First-principles data

1. indium bismuthide (InBi) (P4/nmm), (101) slab, d_slab = 6.9 Å: SevenNet-l3i5 (machine-learned potential) γ_surf 0.22 J m-2
2. ordered Ba1.5Ca0.5GeO4 (P-3m1), substitutional H on the O site (H_{O}) (2-fold site), site fraction 1/16: SevenNet-l3i5 (machine-learned potential) energy of substitution 3.70 eV